{"formula": "Hg3NCl3", "sg": "Pm", "xc": "PBEsol", "polycrystalline shear wave velocity [km s⁻¹]": 0.917, "θ_D from elastic constants [K]": 106.8}
{"formula": "ZnInGaSnN4", "sg": "Pm", "xc": "PBEsol", "polycrystalline shear wave velocity [km s⁻¹]": 3.179, "θ_D from elastic constants [K]": 445.2}
{"formula": "LaInSe3", "sg": "P21/m", "xc": "r2SCAN", "polycrystalline shear wave velocity [km s⁻¹]": 1.448, "θ_D from elastic constants [K]": 156.7}
{"formula": "Be3Zn3TeSe5", "sg": "Cm", "xc": "MACE-MPA-0 (machine-learned potential)", "polycrystalline shear wave velocity [km s⁻¹]": 2.549, "θ_D from elastic constants [K]": 304.3}
{"formula": "La2RuAg", "sg": "P21/m", "xc": "PBEsol", "polycrystalline shear wave velocity [km s⁻¹]": 1.443, "θ_D from elastic constants [K]": 165.1}
{"formula": "Na4Zr2Se3S3", "sg": "Cm", "xc": "r2SCAN", "polycrystalline shear wave velocity [km s⁻¹]": 2.080, "θ_D from elastic constants [K]": 241.8}
{"formula": "MgCd2BeSSe3", "sg": "Pm", "xc": "PBEsol", "polycrystalline shear wave velocity [km s⁻¹]": 2.030, "θ_D from elastic constants [K]": 236.5}
{"formula": "RbTlInNbTe4", "sg": "I222", "xc": "PBEsol", "polycrystalline shear wave velocity [km s⁻¹]": 0.957, "θ_D from elastic constants [K]": 97.47}
{"formula": "RhCuAl2", "sg": "P4/mmm", "xc": "PBEsol", "polycrystalline shear wave velocity [km s⁻¹]": 3.223, "θ_D from elastic constants [K]": 455.7}
{"formula": "TaMoNiPt", "sg": "Pmmm", "xc": "HSE06", "polycrystalline shear wave velocity [km s⁻¹]": 2.739, "θ_D from elastic constants [K]": 373.9}
{"formula": "RbMgAsBr3Cl3", "sg": "P1", "xc": "PBEsol", "polycrystalline shear wave velocity [km s⁻¹]": 1.410, "θ_D from elastic constants [K]": 148.8}
{"formula": "Rb2ThAu2Te4", "sg": "C2/m", "xc": "r2SCAN", "polycrystalline shear wave velocity [km s⁻¹]": 1.060, "θ_D from elastic constants [K]": 106.5}
{"formula": "Zr6PtBiSb", "sg": "P-6", "xc": "SevenNet-l3i5 (machine-learned potential)", "polycrystalline shear wave velocity [km s⁻¹]": 1.768, "θ_D from elastic constants [K]": 210.1}
{"formula": "SnPb", "sg": "P4/mmm", "xc": "PBEsol", "polycrystalline shear wave velocity [km s⁻¹]": 1.093, "θ_D from elastic constants [K]": 120.8}
{"formula": "LaLuIr4B4N2", "sg": "Cmmm", "xc": "HSE06", "polycrystalline shear wave velocity [km s⁻¹]": 2.840, "θ_D from elastic constants [K]": 409.9}
{"formula": "KN3", "sg": "R-3m", "xc": "PBEsol", "polycrystalline shear wave velocity [km s⁻¹]": 1.618, "θ_D from elastic constants [K]": 200.6}
{"formula": "ZnCd3SeTe3", "sg": "Pmm2", "xc": "PBEsol", "polycrystalline shear wave velocity [km s⁻¹]": 1.662, "θ_D from elastic constants [K]": 177.0}
{"formula": "Al3Ga5C2O8", "sg": "P1", "xc": "PBEsol", "polycrystalline shear wave velocity [km s⁻¹]": 3.789, "θ_D from elastic constants [K]": 532.3}
{"formula": "CSi4", "sg": "C2/m", "xc": "r2SCAN", "polycrystalline shear wave velocity [km s⁻¹]": 5.846, "θ_D from elastic constants [K]": 768.0}
{"formula": "Cs2ZrBr3Cl3", "sg": "P1", "xc": "PBEsol", "polycrystalline shear wave velocity [km s⁻¹]": 1.129, "θ_D from elastic constants [K]": 117.5}
{"formula": "Cs2PbI4", "sg": "C2/m", "xc": "PBEsol", "polycrystalline shear wave velocity [km s⁻¹]": 1.188, "θ_D from elastic constants [K]": 109.8}
{"formula": "Na2Li3InO4", "sg": "C2", "xc": "HSE06", "polycrystalline shear wave velocity [km s⁻¹]": 2.977, "θ_D from elastic constants [K]": 429.0}
{"formula": "CuAgAl10", "sg": "C2/m", "xc": "EAM (force field)", "polycrystalline shear wave velocity [km s⁻¹]": 2.874, "θ_D from elastic constants [K]": 379.4}
{"formula": "MgCdZnTeSe2", "sg": "Pm", "xc": "PET-OMat-S (machine-learned potential)", "polycrystalline shear wave velocity [km s⁻¹]": 1.907, "θ_D from elastic constants [K]": 207.2}
{"formula": "CsZnInBr5Cl", "sg": "P1", "xc": "PBEsol", "polycrystalline shear wave velocity [km s⁻¹]": 1.244, "θ_D from elastic constants [K]": 126.6}
{"formula": "Ga2AlBAs4", "sg": "P-42m", "xc": "PBEsol", "polycrystalline shear wave velocity [km s⁻¹]": 3.224, "θ_D from elastic constants [K]": 390.8}
{"formula": "CsAuTe2Se", "sg": "C2/c", "xc": "PET-OMat-S (machine-learned potential)", "polycrystalline shear wave velocity [km s⁻¹]": 0.871, "θ_D from elastic constants [K]": 84.83}
{"formula": "Pt2Mo-type MoNi2", "sg": "Immm", "xc": "PBEsol", "polycrystalline shear wave velocity [km s⁻¹]": 3.256, "θ_D from elastic constants [K]": 475.7}
{"formula": "BaCa2I4Br2", "sg": "C2", "xc": "PET-MAD-S 1.6 (machine-learned potential)", "polycrystalline shear wave velocity [km s⁻¹]": 1.306, "θ_D from elastic constants [K]": 125.1}
{"formula": "K2AuBr3Cl", "sg": "Amm2", "xc": "HSE06", "polycrystalline shear wave velocity [km s⁻¹]": 1.245, "θ_D from elastic constants [K]": 127.1}
{"formula": "Mg2PdAuAl", "sg": "C2/c", "xc": "MACE-MPA-0 (machine-learned potential)", "polycrystalline shear wave velocity [km s⁻¹]": 2.083, "θ_D from elastic constants [K]": 263.6}
{"formula": "YCN2F", "sg": "Cmcm", "xc": "LDA", "polycrystalline shear wave velocity [km s⁻¹]": 3.631, "θ_D from elastic constants [K]": 540.8}